Computed values

Ga₂YN₃ (P3̄m1, #164) / DFT (LDA) / lowest ω_opt(Γ) (< 0 if imaginary): -127.1 cm-1